When B replacing C in tetragonal LaC2 (on 1 of 16 sublattice sites) is calculated with PBEsol, the substitution energy E_sub is 0.85 eV.
We ran r2SCAN+rVV10 on a sheet of CdH2O2 in P-3m1 (2 layers) and found that its ionization energy is 4.55 eV.
We ran PBEsol on AlGa2Sb3 in Imm2, orthorhombic and found that its cell length a is 4.338 Å, its length of lattice vector b is 13.00 Å, its lattice constant c is 6.116 Å, its density ρ is 5.120 g/cm³, its ⟨dNN⟩ is 2.648 Å and its minimum nearest-neighbour distance is 2.646 Å.
We ran PBEsol on a neutral Pt antisite on the Co site in L10 PtCo in P4/mmm, tetragonal (32-site supercell) and found that its average outward relaxation of the first-neighbor shell around the defect is 0.043 Å and its largest displacement of a host atom is 0.053 Å.
When AlSrGe in P-6m2, hexagonal is calculated with r²SCAN (remark: doubtful: it includes the strain energy of another functional's geometry), the E_f is -0.55 eV atom⁻¹.
When GaAlInN3 in Cm, monoclinic is calculated with r2SCAN+D3(BJ) (remark: doubtful: it includes the strain energy of another functional's geometry), the E_f is -0.77 eV atom⁻¹.
We ran HSE06@PBE on a (001) film of HfO2 (about 13 Å thick) and found that its ionization energy is 7.14 eV.
When TaVC2(110) in P4/mmm, tetragonal (t_film = 8.7 Å) is calculated with PBE, the γ_surf is 1.35 J m-2.
When Ga2InSbAs2(11-20) in P3m1, trigonal (t_film = 8.6 Å) is calculated with LDA (remark: doubtful: it includes the strain energy of another functional's geometry), the γ_surf is 0.64 J m-2.
When Ni3S2(10-11) in R32, rhombohedral (t_film = 8.1 Å) is calculated with r2SCAN+rVV10, the work function Φ is 4.71 eV.
When Sc2Al3In3O12 in R3 is calculated with r2SCAN+rVV10 (remark: doubtful: it includes the strain energy of another functional's geometry), the ScIn3O6–ScAl3O6 mixing energy (R3 endmembers as reference) is 40.77 meV atom⁻¹.
We ran r²SCAN on PbGe3(11-20) in P3m1, trigonal (t_film = 6.3 Å) and found that its work function Φ is 4.92 eV.